[HSE06 on r²SCAN geometries] non-crystalline In–Ga–Zn oxide with [In]:[Ga]:[Zn] = 2:1:2, Zn atom (neighbours O at 1.87, 1.95, 1.98 and 1.99 Å; nearest metal Zn at 2.59 Å; 2.16 Å from the defect) at an O vacancy with one H 3.8 Å away (charge 0; as H on metal; the missing O was bonded to 2 In and 1 Zn; the metals nearest to the vacant site are Zn at 1.6 Å, Ga at 1.8 Å, Zn at 2.2 Å, Zn at 3.1 Å and In at 3.1 Å) (remark: not checked against measurements; a learned potential made the glass; the isotropic part lacks core polarization; this form is never the stable one in HSE06): contact hyperfine coupling to the Zn-67 nucleus = -9.9 MHz, principal value of A(⁶⁷Zn) with the smallest magnitude = -9.5 MHz, intermediate-magnitude ⁶⁷Zn A-tensor principal component = -9.7 MHz, largest-magnitude principal value of the ⁶⁷Zn hyperfine tensor = -10.4 MHz
[HSE06 on r²SCAN geometries] amorphous ternary oxide containing gallium and zinc in a mole ratio of 1 to 2, Zn atom (neighbours O at 1.88, 1.98 and 2.20 Å; H at 1.94 Å; nearest metal Zn at 2.59 Å; 1.68 Å from the defect) at an O vacancy holding one H (charge 0; as H on metal; the missing O was bonded to 1 Ga and 3 Zn; nearest metals Zn at 1.7 Å, Zn at 2.0 Å, Zn at 2.1 Å, Ga at 2.2 Å and Zn at 3.3 Å) (remark: not checked against measurements; a learned potential made the glass; the isotropic part lacks core polarization; this form is never the stable one in HSE06): contact hyperfine coupling to the Zn-67 nucleus = 121 MHz, principal value of A(⁶⁷Zn) with the smallest magnitude = 112 MHz, intermediate-magnitude ⁶⁷Zn A-tensor principal component = 118 MHz, largest-magnitude principal value of the ⁶⁷Zn hyperfine tensor = 134 MHz
[HSE06 on r²SCAN geometries] amorphous Ga-Zn oxide (Ga:Zn = 1:5), Zn atom (neighbours O at 1.93, 1.96 and 1.98 Å; H at 1.76 Å; nearest metal Ga at 2.97 Å; 1.76 Å from the defect) at an O vacancy holding one H (charge 0; as H on metal; the missing O was bonded to 2 Ga and 1 Zn; nearest metals Ga at 1.8 Å, Ga at 1.8 Å, Zn at 1.9 Å, Zn at 3.3 Å and Zn at 3.4 Å) (remark: not checked against measurements; a learned potential made the glass; it may ionize in a larger cell; the isotropic part lacks core polarization; this form is never the stable one in HSE06): contact hyperfine coupling to the Zn-67 nucleus = -6.5 MHz, principal value of A(⁶⁷Zn) with the smallest magnitude = -3.6 MHz, intermediate-magnitude ⁶⁷Zn A-tensor principal component = -6.8 MHz, largest-magnitude principal value of the ⁶⁷Zn hyperfine tensor = -9.1 MHz
[HSE06 on r²SCAN geometries] amorphous ternary oxide containing gallium and zinc in a mole ratio of 2 to 1, Zn atom (neighbours O at 1.89, 1.98, 2.01 and 2.18 Å; nearest metal Zn at 2.92 Å; 4.2 Å from the defect) at an O vacancy holding one H (charge 0; as H on metal; the missing O was bonded to 2 Ga and 1 Zn; nearest metals Ga at 1.8 Å, Ga at 1.8 Å, Zn at 2.2 Å, Ga at 3.0 Å and Zn at 3.1 Å) (remark: not checked against measurements; a learned potential made the glass; the isotropic part lacks core polarization; this form is never the stable one in HSE06): contact hyperfine coupling to the Zn-67 nucleus = 15.8 MHz, principal value of A(⁶⁷Zn) with the smallest magnitude = 15.1 MHz, intermediate-magnitude ⁶⁷Zn A-tensor principal component = 16.0 MHz, largest-magnitude principal value of the ⁶⁷Zn hyperfine tensor = 16.3 MHz
[DFT-r2SCAN] amorphous ternary oxide containing indium and zinc in a mole ratio of 1 to 5, Zn atom (neighbours O at 1.91, 1.94, 1.98 and 2.00 Å; nearest metal Zn at 2.87 Å; 5.08 Å from the defect) at an O vacancy with one H 2.0 Å away (charge 0; as H on metal; the missing O was bonded to 4 Zn; the metals nearest to the vacant site are Zn at 1.9 Å, Zn at 1.9 Å, Zn at 2.3 Å, Zn at 2.4 Å and Zn at 3.4 Å) (remark: not checked against measurements; a learned potential made the glass; it may ionize in a larger cell; the isotropic part lacks core polarization; this form is never the stable one in HSE06): contact hyperfine coupling to the Zn-67 nucleus = 21.1 MHz, principal value of A(⁶⁷Zn) with the smallest magnitude = 19.5 MHz, intermediate-magnitude ⁶⁷Zn A-tensor principal component = 20.3 MHz, largest-magnitude principal value of the ⁶⁷Zn hyperfine tensor = 23.6 MHz
[LAK on r²SCAN geometries] amorphous In-Ga-Zn oxide (In:Ga:Zn = 1:3:6), Zn atom (neighbours O at 1.85, 1.93, 1.95 and 2.00 Å; nearest metal Zn at 2.82 Å; 5.89 Å from the defect) at an O vacancy holding one H (charge 0; as H on metal; the missing O was bonded to 1 Ga and 3 Zn; nearest metals Zn at 1.5 Å, Ga at 2.0 Å, Zn at 2.5 Å, Ga at 3.1 Å and Zn at 3.1 Å) (remark: not checked against measurements; a learned potential made the glass; the isotropic part lacks core polarization; this form is never the stable one in HSE06): contact hyperfine coupling to the Zn-67 nucleus = 10.0 MHz, principal value of A(⁶⁷Zn) with the smallest magnitude = 9.0 MHz, intermediate-magnitude ⁶⁷Zn A-tensor principal component = 9.3 MHz, largest-magnitude principal value of the ⁶⁷Zn hyperfine tensor = 11.7 MHz